Computed values

According to transition-state theory on ωB97M-V//r2SCAN+rVV10, the reaction O-Co(iPr-amd)* + NH3 → O-Co(NH2)* + HiPr-amd (co-reactant's ligand exchange; following O-H* + Co(iPr-amd)2 → O-Co(iPr-amd)* + HiPr-amd; the grafted Co is bonded to one O and one OH of the surface; iPr-amd = N,N'-diisopropylacetamidinato) on α-cristobalite SiO2(101) with 4.9 single silanols per nm² (1.63 nm² cell) (remark: r2SCAN+rVV10 missed its lab check on barriers; a barrierless path may exist; the products lie above the transition state; the reference surface isn't in its lowest form; the reference surface relaxed to a lower form) has a log10(k/s⁻¹) from the adsorbed state at 400 °C of 7.6.

At the optB88-vdW//rev-vdW-DF2 level, adsorbed Al(CH3)F2 on Pt(111) (remark: the same calculation in rev-vdW-DF2 missed its lab check on binding energies; a bond is so stretched that an adsorbate may be little more than its pieces) shows a harmonic Gibbs free energy of adsorption at 10 Pa and 200 °C of -0.47 eV, a harmonic Gibbs free energy of adsorption at 10 Pa and 300 °C of -0.21 eV and a harmonic Gibbs free energy of adsorption at 10 Pa and 400 °C of 0.04 eV.

According to r2SCAN+rVV10, a surface Hf atom (bonded to 3 O and 4 F, and to N of the adsorbate; 1.8 Å below the adsorbate-free surface's top heavy atom) beside intact adsorbed NMe3 on fluorinated m-HfO2(-111) at a coverage of 18.3 F atoms nm⁻² (coverage 0.76 per nm²) (remark: the surface is metastable, as it has a lower form; a bond of the surface opens) has a min. Hf-O bond distance of 1.98 Å, a longest Hf–O bond length of 2.14 Å, a min. Hf-F bond distance of 2.12 Å, a longest Hf–F bond length of 2.33 Å and a substrate–adsorbate bond distance d(Hf–N) of 2.44 Å.

At the PBEsol on HSE06 geometries level, Cd on Ge's site in rutile GeO2 (P42/mnm) (charge -1, spin 1/2, about D2h symmetry, nucleus: O with 3 Ge at 1.87 to 1.90 Å, 4.46 Å from the atom with the most spin, mean of 8 alike) shows a Fermi contact hyperfine coupling a_iso of ¹⁷O of -1.66 MHz, a ¹⁷O anisotropic hfi parameter (A∥ − a)/2 of -2.98 MHz, a ¹⁷O quadrupole coupling constant of 7.65 MHz and a N↑ − N↓ in the atom's Voronoi cell of 0.017 electrons.

According to binary-encounter-Bethe (BEB) theory on G0W0 levels//ωB97X-D3(BJ), gaseous MoCpF (name: (cyclopentadienyl)fluoromolybdenum) (remark: not checked against measurements) has a Maxwellian electron-impact ionization rate coefficient at Te = 2 eV of 1.6e-15 m³/s, a Maxwellian electron-impact ionization rate coefficient at Te = 3 eV of 7.9e-15 m³/s, a Maxwellian electron-impact ionization rate coefficient at Te = 5 eV of 3.6e-14 m³/s and a Maxwellian electron-impact ionization rate coefficient at Te = 10 eV of 1.5e-13 m³/s.

According to DFT (r2SCAN), Cu atom migration along the coincidence-matched Rh(111)/TiN(111) heterointerface with N-terminated TiN (matched at 16:13 surface cells, rotated by 13.9°, TiN strained by -0.4% and -0.4%) (remark: this method missed its lab check; an idealized interface) has a migration energy of the Cu–vacancy pair on Rh sites along [-101] of 1.54 eV and a migration energy of the Cu–vacancy pair on Rh sites along [1-21] of 1.54 eV.

At the hybrid DFT (HSE06) level, an Ag substitutional on Si (Ag_Si) in 3C-SiC (F-43m, cubic) (3C polytype, charge -1, spin 1, about C3v symmetry, nucleus: Si with 4 C at 1.84 to 1.90 Å, 1.84 Å from the atom with the most spin, mean of 6 alike) (remark: the isotropic part lacks core polarization) shows a Si-29 contact hyperfine constant of 8.04 MHz and an anisotropic ²⁹Si hyperfine constant b (A∥ = a + 2b) of -0.30 MHz.

According to DD-r2SCAN, an As–vacancy defect pair (As_Te–V_Cd) in CdTe (in its lowest form at each charge) (remark: not checked against measurements) has a relaxation volume in charge state -2 with the Fermi level at the valence band maximum of -32.1 Å3, a relaxation volume for q = -2, EF at the CBM of -59.0 Å3, a sensitivity of the defect formation energy to biaxial tensile strain in the (001) plane, charge state -2, electron chemical potential at the VBM of 55 meV/%, a lowest slope of formation energy vs. tensile strain among defect orientations, uniaxial stress along [110], charge -2, Fermi level at the valence band maximum of 22 meV/% and a max. dE_f/dε over orientations (uniaxial stress ∥ [110], tensile ε > 0, q = -2, EF = E_VBM) of 33 meV/%.

At the r2SCAN ΔSCF on r2SCAN+rVV10 geometries level, a Zr atom (bonded to 4 N, and to O of the surface) of intact adsorbed Zr(NMe2)4 on bare MgO (100) substrate (coverage 0.71 per nm²) (remark: not checked against measurements; less sure for a transition metal in a compound) shows a core-level binding-energy shift of Zr 3d5/2 with respect to Zr bonded to 4 N in Zr(NMe2)4 vapor of -0.12 eV, an initial-state part of the Zr 3d5/2 shift (relative to Zr bonded to 4 N in gaseous Zr(NMe2)4) of 0.73 eV and a final-state (screening) part of the Zr 3d5/2 shift (relative to Zr bonded to 4 N in gaseous Zr(NMe2)4) of -0.85 eV.

At the binary-encounter-Bethe (BEB) theory on Hartree-Fock orbitals with an ωB97M-V threshold level, gaseous SiH2(iPr) (name: dihydrido(isopropyl)silicon) (remark: this method missed its lab check) shows a maximum total EI cross section of 12.3 Å².

According to BEEF-vdW on rev-vdW-DF2 geometries, an ordered monolayer of the phosphonic acid C10H6F17O3P (R-PO(OH)2 → RPO3* + H2, R = 1H,1H,2H,2H-perfluorodecyl) on clean Ag(111) (2.32 molecules per nm², 1 per cell) (remark: not checked against measurements) has an average reaction energy per adsorbate (uncoated surface and gas as reference, negative = favourable) of -0.35 eV and a work function of the bare surface of 4.63 eV.

According to DFT (r2SCAN), a Ti–O defect pair (Ti_In–O_i) in bixbyite In2O3 (charge -1, on the In site with 6 O at 2.13 to 2.23 Å) has a Bader effective charge of an individual O atom at a distance of 3.0 Å from the defect center of -1.29 e, a Bader effective charge of an individual In atom at a distance of 3.0 Å from the defect center of 1.95 e, a Bader effective charge of an individual O atom at a distance of 3.2 Å from the defect center of -1.28 e, a Bader effective charge of an individual In atom at a distance of 3.2 Å from the defect center of 1.93 e, a mean Bader charge per atom for 2 O atoms lying 3.4 Å from the defect center of -1.27 e and a mean Bader charge per atom for 2 O atoms lying 3.5 Å from the defect center of -1.27 e.

At the HSE06+D3(BJ) level, a near-interfacial H_i defect in the a-HfO2/single-layer WS2 heterostructure (0.4 Å into the monolayer WS2 from interface 1, bonded to 1 O at charge +1, bonded to 1 Hf at charge -1, Fermi level at the VBM of monolayer WS2, against H2 molecules) (remark: one site in one model; not checked against measurements) shows a defect formation energy in charge state +1 of -2.22 eV and a defect formation energy in charge state 0 of 1.75 eV.

According to DFT (r2SCAN), Br at a vacancy trap on the Rh sublattice of cubic RhAl (Pm-3m, cubic) (Br next to 8 Al and 6 Rh) (remark: not checked against measurements; the small cell strains the interstitial, raising its energy) has a binding energy of interstitial bromine to the vacancy excluding ZPE (positive for attraction) of 5.24 eV and a binding energy Eb between the vacancy and the Br interstitial (zero-point vibrations included, positive if binding is favourable) of 5.26 eV.

At the hybrid DFT (HSE06) level, oxygen interstitial close to the amorphous HfO2/amorphous InGaZnO4 interface (0.0 Å into the amorphous HfO2 from interface 1, bonded to 2 O at charge +2, bonded to 1 Ga + 1 Hf + 1 Zn at charge -2) (remark: one site in one model; one charge is only metastable; the glass itself may hold the carrier; includes a wider rearrangement of the stack; the defect moves or rebonds away from this site; not converged with the cell's size; its depth differs with its charge; this method missed its lab check; includes rebonding) shows a mass-weighted atomic displacement on charge capture or emission, ΔQ (-1/-2) of 51.6 amu^½ Å.

According to PBEsol on HSE06 geometries, a F–Zn defect pair (F_O–Zn_Al) in corundum (Al2O3) (charge -1, spin 1/2, about C1 symmetry, nucleus: O with 4 Al at 1.86 to 1.98 Å, 3.17 Å from the atom with the most spin) (remark: this charge is never the stable one) has a Fermi contact hyperfine coupling a_iso of ¹⁷O of -93.6 MHz, a ¹⁷O anisotropic hfi parameter (A∥ − a)/2 of -4.77 MHz, a ¹⁷O quadrupole coupling constant of 2.15 MHz and a N↑ − N↓ in the atom's Voronoi cell of 0.062 electrons.

According to HSE06 (relaxed in HSE06), F_O in a-InGaZnO4 (cooling rate 270 K/ps) (at an O site originally bonded to Ga at 1.83 Å, Zn at 2.02 Å, In at 2.14 Å, In at 2.21 Å) (remark: a learned potential made the glass; not checked against measurements; one site in one model) has a Fermi level, counted upwards from the conduction band minimum, at which the ion takes two electrons and parts into a neutral O vacancy and a distant ion (charge +1) of 0.18 eV.

At the r2SCAN on r2SCAN+rVV10 geometries level, a Cl atom (in Cl3Ti; bonded to Ti) of the adsorbed product of the step O-H* + TiCl4 → O-TiCl3* + HCl on hydroxylated hexagonal La2O3(0001), with 10.0 OH per nm² (coverage 0.83 per nm²) (remark: one of several forms of this termination; the surface is metastable, as it has a lower form; the product may have lower forms; a little less sure, as it converged slowly) shows a Q_Bader of Cl (final state, incl. core-hole charge) of 0.04 e and an adsorbate's uptake of Bader electrons in response to core ionisation (overstates the charge transfer) of 0.26.

At the HSE06 on r2SCAN geometries level, an O atom (bonded to 1 Ga and 3 Zn; 3.37 Å from the defect) at an O vacancy holding two H (charge +2; as one H on metal and a hydroxyl; the missing O was bonded to 2 Ga and 1 Zn; nearest metals Ga at 1.9 Å, Ga at 1.9 Å, Ga at 2.9 Å, Zn at 3.0 Å and Zn at 3.3 Å) in amorphous Ga-Zn mixed oxide with a molar Ga-to-Zn ratio of 1:2 (remark: such values missed their lab check; a learned potential made the glass) shows a nuclear quadrupole coupling constant C_Q of ¹⁷O of -2.33 MHz.

According to DFT (r2SCAN), the (110) facet of cubic BeSe (F-43m, cubic) (18.3 Å slab, relaxed in the 1×1 cell, cut between atomic planes 1.83 Å apart, with Be and Se outermost on both sides, for the Se atom 1.94 Å below the outermost atom) has a z − z_bulk (z along the outward surface normal) of 0.00 Å, an in-plane displacement from the bulk position of 0.01 Å, a net Bader charge of -1.64 e and a closest Se-Be contact of 2.165 Å.

At the transition-state theory on RPBE with r2SCAN+rVV10's prefactor level, an individual Fe adatom at the Au(111) B-step with triangular microfacets (remark: the same calculation in r2SCAN+rVV10 missed its lab check on barriers) shows a per-path rate constant for interlayer hopping down the step at 25 °C of 56000 s⁻¹, a per-path rate constant for interlayer hopping down the step at 100 °C of 2e+06 s⁻¹, a per-path rate constant for interlayer hopping down the step at 250 °C of 1.2e+08 s⁻¹ and a per-path rate constant for interlayer hopping down the step at 400 °C of 1.2e+09 s⁻¹.

At the harmonic transition-state theory on RPBE//rev-vdW-DF2 level, the splitting of surface-bound HI into hydrogen and iodine adatoms on the (110) face of molybdenum precovered with 8.9 chlorine atoms per square nanometer (1.12 nm² cell) (remark: the layer rearranges into a higher form than its reference, and a lower one may exist; the barrier may be too low, as DFT didn't follow the whole path; the reactant is unbound in this method, so this means little) shows a log10 of the forward rate constant in s⁻¹ at 200 °C of 1.6, a log10 of the forward rate constant in s⁻¹ at 300 °C of 3.4 and a log10 of the forward rate constant in s⁻¹ at 400 °C of 4.6.

At the DD-PBE0 on HSE06 geometries level, an Al–Ga defect pair (Al_Hf–Ga_Hf) in HfZrO4 (Pc, monoclinic) (polar orthorhombic phase, Hf and Zr in alternate (001) planes, charge -1, spin 1/2, about C1 symmetry, nucleus: O with 1 Al at 1.85 Å and 1 Zr at 2.22 Å, with the most spin) (remark: this charge is never the stable one) shows a Fermi contact hyperfine coupling a_iso of ¹⁷O of -43.7 MHz, a ¹⁷O anisotropic hfi parameter (A∥ − a)/2 of -110 MHz, a ¹⁷O quadrupole coupling constant of -11.7 MHz and a N↑ − N↓ in the atom's Voronoi cell of 0.709 electrons.

At the transition-state theory on r2SCAN+rVV10 with PBEsol's prefactor level, one Pt adatom at the A step of Hf(0001), the step with a square microfacet (remark: this method missed its lab check on barriers; the program warned about an electronic state; the slab's magnetism may be an artefact) shows a per-path rate constant for interlayer hopping down the step at 25 °C of 1.8e-11 s⁻¹, a per-path rate constant for interlayer hopping down the step at 100 °C of 7.7e-07 s⁻¹, a per-path rate constant for interlayer hopping down the step at 250 °C of 0.15 s⁻¹ and a per-path rate constant for interlayer hopping down the step at 400 °C of 130 s⁻¹.

At the LAK on r2SCAN geometries level, a Ga atom (bonded to 6 O; 2.81 Å from the defect) at interstitial H (charge -1; as a hydroxyl; nearest metals Ga at 2.3 Å, Ga at 2.4 Å, Ga at 2.6 Å, Ga at 2.7 Å and Ga at 2.8 Å) in amorphous indium gallium zinc oxide with an atomic ratio of In:Ga:Zn = 1:4:1 (remark: such values missed their lab check; a learned potential made the glass; metals trap two of the electrons, and in HSE06 such forms are almost never as stable as charge +1; includes a lasting rearrangement of the glass) shows a C_Q (e²qQ/h) of ⁷¹Ga of 4.7 MHz.

According to rev-vdW-DF2, the band of the bend of OH bonded to Hf and two Zr (the higher in wavenumber of 2 such; one mode per cell) at the reacting site after the step O-HfCl3* + H2O → O-HfCl2(OH)* + HCl (earlier: HfCl4 binds at O-H and loses Cl as HCl) on hydroxylated m-ZrO2(-111) surface at a bridging OH coverage of 4.5 nm⁻² (1.3 nm² cell) (remark: not checked against measurements; the product may have lower forms) has an IR intensity per cell with the field normal to the surface of 38 km/mol.

At the RPBE level, vacancy-mediated Mo diffusion on the Ta sublattice in θ-TaN (path: the lowest for long-range travel within one plane) (remark: a rival form or path lies close; not checked against measurements) shows a lowest eigenvalue of the saddle-point elastic dipole tensor relative to the orientation-averaged ground state (positive for lattice expansion) of 4.1 eV, a middle principal value of the elastic dipole difference between the transition state and the orientational average of the ground state, positive for expansion of 11.4 eV and a largest principal value of the saddle-point elastic dipole tensor relative to the orientationally averaged ground-state dipole tensor (positive for lattice expansion) of 17.2 eV.

At the PBE0-D3(BJ)/SMD//B3LYP-D4 level, the aqueous cleavage of the Si-N bond of Si(CH3)(OH)2-NHSiH3 (a cluster model of SiCN) by H3PO4 with H3O⁺ (3 further explicit waters, etchant at 1 mol/L, its parts already together, associative path) (remark: this method missed its lab check; the change with temperature is unreliable; ωB97M-V's Si-N barriers are far below those from measured etch rates) shows a base-10 logarithm of the per-bond Eyring rate in s⁻¹ at 80 °C and a pre-associated etchant concentration of 1 mol L⁻¹ of 5.3 and a base-10 logarithm of the per-bond Eyring rate in s⁻¹ at 160 °C and a pre-associated etchant concentration of 1 mol L⁻¹ of 4.5.

At the level of a mean-field microkinetic model on optB88-vdW//rev-vdW-DF2 (worse than guessing on published processes), thermal, non-plasma ALD of copper films on Cu(111) from Cu(hfac)(cod) and H2O2 in sequence (doses: 10 Pa for 2 s then 100 Pa for 10 s, with 5 s purges, cod: 1,5-cyclooctadiene, hfac: hexafluoroacetylacetonate) (remark: this model missed its lab check; the precursor already loosens a ligand as it lands; the model has no sink for the precursor's carbon, so any that stays limits growth; no sign that the precursor is stable; saturation is unsure, as dense layers rebuild the surface) shows a highest temperature of the ALD window, scanned from 50 to 400 °C of 400 °C.

At the rev-vdW-DF2 level, the reaction Pt(CH3)3(Cp)* → Pt(cyclo[CCHCHCHCH])(CH3)3* + H* on Si-terminated PtSi(011) (axes b < a < c) precovered with 5.7 I per nm² (1.58 nm² cell) (remark: this method missed its lab check on clean surfaces' barriers; the layer rearranges into a higher form than its reference, and a lower one may exist; it binds differently on the clean surface) shows a ΔEa,app (covered − clean), with gas-phase reference states of 1.63 eV.

At the r2SCAN ΔSCF on r2SCAN+rVV10 geometries level, a surface Ga atom (bonded to 3 O, and to I of the adsorbate; 0.1 Å below the adsorbate-free surface's top heavy atom; one of 2 alike) beside reacted SiH2I2 (split into SiH2 (on O) and 2 × I (on Ga)) on clean β-Ga2O3(010) slab (coverage 0.73 per nm²) (remark: its lab check passed, but had no case like this; the surface is metastable, as it has a lower form; its calibration, in a metal, may not carry over; other products may be lower) shows a BE(Ga 2p3/2) relative to E_vac of the surface prior to adsorption (single-line experimental calibration) of 1123.54 eV.

According to PBEsol ΔSCF on r2SCAN+rVV10 geometries, a C atom (in CO; bonded to O, and to O of the surface) of reacted dicobalt hexacarbonyl tert-butylacetylene (split into C10H10Co2O4 (on Ir), CO (on Ir and O) and CO2 (with O from the slab, with no bond to the surface)) on (2×2) phase of fcc-site O on Ir(111) at 1/4 ML coverage (coverage 0.98 per nm²) (remark: not checked against measurements; other products may be lower) has a core-level C 1s binding-energy shift (relative to C bonded to O and Co in gaseous CCTBA, a mean over 6 such atoms, after adding the adsorbate-free surface's work function) of 1.23 eV.